Computed values

According to rev-vdW-DF2, the band of the O-H stretch of OH bonded to Hf (the highest in wavenumber of 3 such; one mode per cell) at the reacting site after the step O-Hf(C5H5)(OH)2* + H2O → O-Hf(OH)3* + CpH (earlier: HfCp(NMe2)3 binds at O-H and loses NMe2 as HNMe2, then H2O replaces the grafted group's NMe2 with OH, releasing HNMe2 (twice)) on Q³ α-cristobalite SiO2(101) surface (4.9 SiOH nm⁻²) (cell area 1.6 nm²) (remark: not checked against measurements; the product may have lower forms) has an absolute IR intensity A per cell (E-field perpendicular to the surface) of 44 km/mol.